Calculated properties

Crystal & Space group & System & Functional & Remark & Relative energy taking the P$\bar{6}$2m atomic ordering with 50% unlike-species pairs as zero [meV/atom] \\
\hline
Zr3Ru3Si2Ge & P-62c & - & BEEF-vdW & doubtful: it includes the strain energy of another functional's geometry & -47.69 \\
Zr$_{6}$GeBi$_{2}$ & P$\bar{6}$ & - & TM & doubtful: it includes the strain energy of another functional's geometry & 102.9 \\
Mg$_{6}$MnAs$_{2}$ & P3 & - & r²SCAN+SOC & doubtful: it includes the strain energy of another functional's geometry & 42.78 \\
Zr$_{6}$GeSb$_{2}$ & P$\bar{6}$2m & ordered, space group P$\bar{6}$2m, 42% unlike pairs & rSCAN & doubtful: it includes the strain energy of another functional's geometry & 79.72 \\